Calculated properties

HSE06 hybrid DFT predicts that LiMgRbS2 (I-4m2, #119) has a calculated least direct gap of 4.41 eV.
r2SCAN meta-GGA gives Mn3Co3Ga2 (R3m) a mean linear thermal expansion at 300 K in the full quasi-harmonic approximation by r2SCAN of 12.9 10⁻⁶/K and a share of the positive part of the expansion at 300 K that modes with a negative Grüneisen parameter cancel, by r2SCAN of 0.00 %.
r2SCAN meta-GGA gives CoGaSn (Pnma, #62) an energy of formation of -0.02 eV/atom.
r2SCAN+rVV10 gives the (001) surface of AgIn2AsTe2 (I-4m2) a surface energy of 0.32 J/m2.